PET-OMAD-S (machine-learned potential) gives orthorhombic NbLuGe4 (space group Amm2, orthorhombic) (constrained to the LuHfGe4 lattice) (remark: without LO-TO splitting) a highest-frequency Γ mode without LO–TO splitting of 223 1/cm.
DFT (PBEsol) gives tetragonal RbCs3S2 (space group P-4m2, tetragonal) (at 1.5 GPa) a V/N of 38.5 Å³/atom.